DFT-r2SCAN gives the potassium zinc antimonide K4ZnSb2 (R-3m, no. 166) a mean electronic relative permittivity of 4.681 and a long-wavelength refractive index (mean over directions) of 2.163.
DFT-r2SCAN predicts that Mg2BiAsO6 (Cmcm, no. 63) has a mean electronic relative permittivity of 3.435 and a long-wavelength refractive index (mean over directions) of 1.853.
EV93 gives ordered SrS0.75Se0.25 (Pm-3m, no. 221) a mean electronic relative permittivity of 4.390, a long-wavelength refractive index (mean over directions) of 2.095 and a birefringence (extraordinary less ordinary index) of 0.000.
r2SCAN+D3(BJ)-ATM predicts that wurtzite-stannite Cu2CdSiS4 (5 GPa) has a mean electronic relative permittivity of 6.796 and a long-wavelength refractive index (mean over directions) of 2.607.
DFT-PBEsol gives ordered Cd0.25Zn0.75Te (P-4m2, no. 115) (under biaxial strain of +1.6% in the (001) plane, other dimensions fixed) (remark: doubtful) a mean electronic relative permittivity of 9.245 and a long-wavelength refractive index (mean over directions) of 3.041.
DFT-PBEsol gives CaHgZn2Te4 (I-4) (remark: doubtful) a mean electronic relative permittivity of 8.957, a mean lattice thermal conductivity at 300 K of 0.604 W/(m K), a lattice thermal conductivity across the c axis at 300 K of 0.665 W/(m K), a lattice thermal conductivity along the c axis at 300 K of 0.483 W/(m K), a mean lattice thermal conductivity at 300 K with a single isotope of each element of 0.606 W/(m K) and a long-wavelength refractive index (mean over directions) of 2.993.
DFT-r2SCAN gives LiSr2CuO4 (P4/mmm) (on the lattice of LiSr2AgO4) (remark: doubtful) a mean electronic relative permittivity of 4.538 and a long-wavelength refractive index (mean over directions) of 2.130.
r2SCAN+D3(BJ) gives Mg6SeTe5 (R3, no. 146) a mean electronic relative permittivity of 4.871, a long-wavelength refractive index (mean over directions) of 2.207 and a birefringence (extraordinary less ordinary index) of 0.024.
DFT-PBEsol gives AgAuGa2Se4 (P2/m) a mean electronic relative permittivity of 5.597 and a long-wavelength refractive index (mean over directions) of 2.366.
DFT-PBEsol predicts that BAl3P3As (Pmm2) (remark: doubtful) has a mean electronic relative permittivity of 9.741, a mean lattice thermal conductivity at 300 K of 23.24 W/(m K), a mean lattice thermal conductivity at 300 K with a single isotope of each element of 23.33 W/(m K) and a long-wavelength refractive index (mean over directions) of 3.121.
DFT-PBEsol gives MgAg2SiSe4 (I-4) (remark: doubtful) a mean electronic relative permittivity of 7.531, a lattice thermal conductivity across the c axis at 300 K of 0.599 W/(m K) and a long-wavelength refractive index (mean over directions) of 2.744.
AK13 predicts that the potassium scandium oxide KScO2 (P63/mmc, no. 194) has a mean electronic relative permittivity of 3.506, a long-wavelength refractive index (mean over directions) of 1.873 and a birefringence (extraordinary less ordinary index) of -0.191.
r2SCAN+D3(BJ) gives SrTa2S4O2 (C2, no. 5) a mean electronic relative permittivity of 6.239 and a long-wavelength refractive index (mean over directions) of 2.498.
DFT-PBEsol gives ZnCdN12 (P1) a mean electronic relative permittivity of 3.067 and a long-wavelength refractive index (mean over directions) of 1.751.
DFT-PBEsol predicts that Ba2SrZr3O9 (P63/mmc) has a mean electronic relative permittivity of 4.644, a long-wavelength refractive index (mean over directions) of 2.155 and a birefringence (extraordinary less ordinary index) of 0.003.
DFT-r2SCAN predicts that Rb3TaTeSePo2 (Cm, no. 8) has a mean electronic relative permittivity of 4.513 and a long-wavelength refractive index (mean over directions) of 2.124.
AM05 gives CuAl3P2Se2 (P-4m2, no. 115) (under biaxial strain of +2% in the (001) plane, other dimensions fixed) (remark: doubtful) a mean electronic relative permittivity of 8.209 and a long-wavelength refractive index (mean over directions) of 2.865.
DFT-PBEsol predicts that K3H2F (P-3m1, no. 164) has a mean electronic relative permittivity of 2.543, a long-wavelength refractive index (mean over directions) of 1.595 and a birefringence (extraordinary less ordinary index) of -0.017.
DFT-PBEsol predicts that Lu4Te5S (Pm) (remark: doubtful) has a mean electronic relative permittivity of 9.877 and a long-wavelength refractive index (mean over directions) of 3.143.
AK13 predicts that the strontium magnesium zirconium oxide SrMg2Zr2O7 (Imm2, no. 44) (in the unit cell of SrMg2Ti2O7) has a mean electronic relative permittivity of 3.871 and a long-wavelength refractive index (mean over directions) of 1.967.
DFT (LDA) predicts that the rubidium lithium gallium fluoride Rb2LiGaF6 (Fm-3m, no. 225) has a mean electronic relative permittivity of 2.299, a long-wavelength refractive index (mean over directions) of 1.516 and a birefringence (extraordinary less ordinary index) of 0.000.
DFT-PBEsol predicts that BaSrTiSeS3 (P21) has a mean electronic relative permittivity of 5.847 and a long-wavelength refractive index (mean over directions) of 2.418.
DFT-PBEsol gives CsZnInBr4Cl2 (C2, no. 5) a mean electronic relative permittivity of 3.203 and a long-wavelength refractive index (mean over directions) of 1.790.
r2SCAN+D3(BJ) gives ordered Rb0.8K0.2H (R-3m, no. 166) ((0001)-plane biaxial strain: -1%) a mean electronic relative permittivity of 2.643, a long-wavelength refractive index (mean over directions) of 1.626 and a birefringence (extraordinary less ordinary index) of 0.002.